Simulation summary

compound, symmetry, method, remark, ΔE_f [eV per atom]
Mg₂Hf₃GeO₁₀, Cm, DFT-r2SCAN, -, -3.15
CuY₃N₂S₂, P-4m2, MACE-MPA-0 (machine-learned potential), -, -1.30
ScHfPtPd, F-43m, DFT-PBEsol, -, -0.93
ScRhCuZn, F-43m, DFT-r2SCAN, -, -0.51
Ca₄Zn₂NiRu₃, Cm, PET-OMat-S (machine-learned potential), -, -0.08
Cs₂NbF₄, I4/mmm, DFT-PBEsol, -, -2.28
MnSeF, P3m1, DFT-r2SCAN, doubtful: it includes the strain energy of another functional's geometry, -1.54
Ti₃Nb₃Pt₂, Pmm2, DFT-r2SCAN, -, -0.62
MgRh2Al, P4/mmm, DFT-r2SCAN, -, -0.89
Zn₄SeS₃F₄, P1, DFT-PBEsol, -, -1.29
GaAl₂N₃, P31m, TPSS, doubtful: it includes the strain energy of another functional's geometry, -1.16
LaSc₂LuO₆, P3m1, MACE-MPA-0 (machine-learned potential), -, -3.56
TiGe₃N₄O₂, P1, DFT-PBEsol, -, -0.91
Sc₆AlGaSi₄, C2/m, DFT-r2SCAN, -, -0.75
Ga₂IClBr₄, P1, r²SCAN+D3(BJ), -, -1.05
Rb₂SF₄Cl₂, I4/m, mBEEF, -, -1.87
PbSnS₂, C2/m, DFT (LDA), -, -0.55
Cu₂InAlTe₄, I-4, optB88-vdW, -, -0.24
BaSrAs₂, P-6m2, LAK, doubtful: it includes the strain energy of another functional's geometry, -1.21
MgNbVO₂F₈, Cm, vdW-DF, -, -3.33
LiLaNI, R3m, DFT-PBEsol, -, -1.32
AlAsSnSe, P3m1, rVV10, -, -0.35
Rb₂SeCl₄I₂, I4/mmm, DFT-PBEsol, -, -1.10
HfPbSi2O8, I-4m2, DFT (LDA), -, -2.88
SrNi2Si2, I4/mmm, rSCAN, doubtful: it includes the strain energy of another functional's geometry, -0.55
Hf₂MoAu, P4/mmm, TPSS, -, -0.38
LaYCu₂Ge₂, P-3m1, DFT-HSE06, -, -0.79
Hg₅S₃Te₂, I-4m2, PET-MAD-S 1.6 (machine-learned potential), -, -0.20
Ba₄H₄ICl₃, I4mm, DFT-PBEsol, -, -1.57
Cs₂NbOF₅, I4mm, vdW-DF-cx, -, -3.22
ScTiZn, P4/nmm, BEEF-vdW, -, -0.18
Sc₄CuRuAg₄, Cmmm, N12, -, -0.27